formula  symmetry  system  method  remark  result  experiment
Co₃GeAl₂  No. 123  -  PBEsol+SOC  -  density of states N(E) averaged over approximately EF ± 0.2 eV 0.491 states/eV per atom; maximum local spin moment 0.542 Bohr magnetons; maximum absolute local orbital moment 0.020 Bohr magnetons  -
SnIn₂GeSe₄  No. 10  -  LDA  -  density of states N(E) averaged over approximately EF ± 0.2 eV 0.430 states/eV per atom  -
ZnCdMg  No. 74  -  PBEsol  -  density of states N(E) averaged over approximately EF ± 0.2 eV 0.272 states/eV per atom; Drude plasma energy ħω_p averaged over directions 6.444 eV; direction-averaged ρλ 13.72 10⁻¹⁶ Ω m²  -
Al₄Pd₅Ag  No. 123  -  r2SCAN  -  density of states N(E) averaged over approximately EF ± 0.2 eV 0.308 states/eV per atom  -
W₃HfTa₂  No. 65  on the lattice of Ta2NbW3  SOGGA11  -  density of states N(E) averaged over approximately EF ± 0.2 eV 0.941 states/eV per atom  -
RhCu2In  P4/mmm  +2.4% uniaxial strain along [001], other dimensions held  r2SCAN  -  density of states N(E) averaged over approximately EF ± 0.2 eV 0.224 states/eV per atom; Fermi velocity averaged over the Fermi surface 7.160 10⁵ m/s; elastic strain energy 5.119 meV/atom; axial stress under uniaxial loading (tensile positive) 4.684 GPa  -
TaMg₄O₅  No. 87  -  LDA (VWN)  -  density of states N(E) averaged over approximately EF ± 0.2 eV 0.510 states/eV per atom  -
Ni₂Fe₃  No. 12  -  OFR2  -  density of states N(E) averaged over approximately EF ± 0.2 eV 0.958 states/eV per atom; spin polarization near the Fermi level -59.96 %; maximum local spin moment 2.604 Bohr magnetons  Fe0.6Ni0.4 (alloy, Fm-3m): ordered moment = 2.44 μB (polycrystal, for Fe, 298 K, disordered, neutron scattering)
IrBa₂O₄  No. 139  -0.5% biaxial strain in the (110) plane  SG4  -  density of states N(E) averaged over approximately EF ± 0.2 eV 0.520 states/eV per atom; elastic strain energy 0.598 meV/atom; mean in-plane stress (negative in compression) -1.081 GPa  -
Mg3Pt2Au  P4/mmm  -0.75% biaxial strain in the (110) plane  PBEsol  -  density of states N(E) averaged over approximately EF ± 0.2 eV 0.240 states/eV per atom; elastic strain energy 1.098 meV/atom; mean in-plane stress (negative in compression) -1.448 GPa  -
Zn₂PtSrSi  No. 107  -  HISS  -  density of states N(E) averaged over approximately EF ± 0.2 eV 0.242 states/eV per atom  -
Fe₂CaAs₂  No. 164  -  LDA  not the ground state  density of states N(E) averaged over approximately EF ± 0.2 eV 0.861 states/eV per atom; spin polarization near the Fermi level -41.41 %; maximum local spin moment 2.279 Bohr magnetons  Fe2CaAs2 (orthorhombic): ordered moment = 0.8 μB (for Fe, antiferromagnetic low-temperature phase)
PtY  No. 221  -  r²SCAN+rVV10  -  density of states N(E) averaged over approximately EF ± 0.2 eV 0.485 states/eV per atom; Fermi velocity averaged over the Fermi surface 8.978 10⁵ m/s; Drude plasma energy ħω_p averaged over directions 7.135 eV; direction-averaged ρλ 8.809 10⁻¹⁶ Ω m²  -
TiWS₂Se₂  No. 156  -  mBEEF  -  density of states N(E) averaged over approximately EF ± 0.2 eV 0.254 states/eV per atom  -
AlAuCa  No. 129  -  r²SCAN+SOC  -  density of states N(E) averaged over approximately EF ± 0.2 eV 0.478 states/eV per atom  -
Ni3ZnC  Pm-3m  -0.8% biaxial strain in the (001) plane  SCAN  -  density of states N(E) averaged over approximately EF ± 0.2 eV 0.901 states/eV per atom  -
AlWCo₂  No. 123  -  MS-PBEl  -  density of states N(E) averaged over approximately EF ± 0.2 eV 0.327 states/eV per atom; Fermi velocity averaged over the Fermi surface 5.230 10⁵ m/s  -
MoVS₄  No. 6  -  SCAN+rVV10  -  density of states N(E) averaged over approximately EF ± 0.2 eV 0.432 states/eV per atom  -
gray As  R-3m  -  LDA (VWN)  -  density of states N(E) averaged over approximately EF ± 0.2 eV 0.089 states/eV per atom  -
SnCdPAs  No. 160  -  HSE06  -  density of states N(E) averaged over approximately EF ± 0.2 eV 0.032 states/eV per atom  -
PdCu2  C2/m  -  r2SCAN  -  density of states N(E) averaged over approximately EF ± 0.2 eV 0.310 states/eV per atom  -
VMoN  No. 156  on the lattice of TiVN  LDA  -  density of states N(E) averaged over approximately EF ± 0.2 eV 0.719 states/eV per atom; Fermi velocity averaged over the Fermi surface 4.844 10⁵ m/s  -
VFe2  I4/mmm  -  revTPSS  doubtful  density of states N(E) averaged over approximately EF ± 0.2 eV 0.573 states/eV per atom; Fermi velocity averaged over the Fermi surface 3.956 10⁵ m/s; spin polarization near the Fermi level 3.43 %; maximum local spin moment 2.067 Bohr magnetons  -
AgCu2  Immm  -  HSE06  -  density of states N(E) averaged over approximately EF ± 0.2 eV 0.221 states/eV per atom; Fermi velocity averaged over the Fermi surface 12.73 10⁵ m/s  -